First-principles data

The Na_Zr defect (9-fold site) in Ga5Zr3 (Cmcm) (1 in 12) was studied in r2SCAN, where its substitution energy equals 2.36 eV.

The Se_As defect (next to 2 Al and 2 Ga) in ordered Ga0.75Al0.25As (P-4m2) (1 in 16) was studied in SOGGA (remark: doubtful), where its substitution energy equals 0.28 eV.

Within r2SCAN+SOC, a (101)-oriented Ag4CuZn5 surface (P4/mmm) (11.5 Å film) is found to have a density of states within about 0.2 eV of the Fermi level of 0.249 states/eV per atom.

Ba2AsH (P4/nmm) was studied in HSE06, where its hole mass (harmonic mean over directions) equals 0.438 m_e.

Within MS0, LaMo2O8Y (I-4m2) is found to have a largest spin moment on one atom of 0.736 μB.

Within HSE06, a (10-10)-oriented Al3Sc3Si2Zn surface (P-62m) (5.8 Å film) (remark: doubtful: it includes the strain energy of another functional's geometry) is found to have a surface energy of 1.33 J/m².

Within r2SCAN, a (110)-oriented AlAuLiSc surface (F-43m) (6.8 Å film) is found to have a mean distance to the nearest neighbour of 2.684 Å, a distance between the film's outermost nuclei of 7.305 Å and a shortest distance between two atoms of 2.605 Å.

A sheet of UNI (P4/nmm) (1 layer) was studied in r2SCAN+D3(BJ) (remark: doubtful), where its density of states within about 0.2 eV of the Fermi level equals 0.564 states/eV per atom and its spin polarisation near the Fermi level equals 100 %.

Within optB88-vdW, Pb substituting for In in InAl5As3Sb3 (P3m1) (1 in 4) (remark: doubtful: it includes the strain energy of another functional's geometry) is found to have a substitution energy of 1.24 eV.

Within r2SCAN, a neutral Zn vacancy (next to 4 Se) in Cd2Zn2SSe3 (Amm2) (32-atom cell) (remark: doubtful: the moment doesn't fit the electron count, so bands are partly filled on this k-mesh) is found to have a calculated widest gap near the Fermi level of 1.272 eV and a calculated gap between filled and empty levels of 0.000 eV.

Within BEEF-vdW, a (101)-oriented Cu4NiPd surface (P4/mmm) (10.2 Å film) is found to have a density of states within about 0.2 eV of the Fermi level of 0.559 states/eV per atom.

Within HSE06, a (100)-oriented Mn3Pd7 surface (C2/m) (20.3 Å film) (remark: not the ground state) is found to have a work function of 4.26 eV.

Within rev-vdW-DF2, a (11-20)-oriented CSSc2 surface (P6_3/mmc) (6.8 Å film) is found to have an ionization potential of 4.35 eV.

Within HSE12, a (110)-oriented Pd5Sn surface (C2/m) (10.8 Å film) is found to have a density of states within about 0.2 eV of the Fermi level of 0.289 states/eV per atom.

Within BEEF-vdW, a (100)-oriented NiRu4V3 surface (I4/mmm) (6.3 Å film) (remark: doubtful: it includes the strain energy of another functional's geometry) is found to have a surface energy of 2.56 J/m².

Within MS0, a (110)-oriented Al2AsBi surface (I-42d) (4.3 Å film) is found to have an ionization potential of 5.32 eV.

Within BEEF-vdW, a (100)-oriented C4Hf5N surface (C2/m) (18.7 Å film) is found to have a density of states within about 0.2 eV of the Fermi level of 0.297 states/eV per atom.

The (10-11) surface of Y4Ir2Pd (R-3m) (12.3 Å film) was studied in HSE06, where its work function equals 2.82 eV.

Within PET-OMAD-S (machine-learned potential), the (100) surface of Hf2Te (C2/m) (15.1 Å film) is found to have a surface energy of 0.84 J/m².

Within PBEsol, the Au_Pd defect (site 1 of 2) in CuMgPd2 (I4/mmm) (1 in 16) is found to have a substitution energy of 0.18 eV.

Within r2SCAN, a (110)-oriented Al3CuNi4 surface (P4/mmm) (4.1 Å film) (remark: doubtful) is found to have a density of states within about 0.2 eV of the Fermi level of 0.575 states/eV per atom.

The V_Be^× defect in As3Be4K (P4/mmm) (32-atom cell, from the pure elements) was studied in r2SCAN-L (remark: doubtful), where its defect formation energy equals 0.80 eV.

Hf substituting for Ti (4-fold site) in BaTi4O6 (P4/mmm) (1 in 12) was studied in r2SCAN, where its lattice constant a equals 4.032 Å, its lattice constant c equals 8.272 Å, its mean distance from the doped site to its 4 nearest neighbours equals 2.102 Å and its change in volume per atom equals 1.638 %.

Ag4Ge2Hg2PS7 (C2) (middle pair) was studied in r2SCAN, where its interaction energy of the pair (negative for attraction) equals -0.002 eV.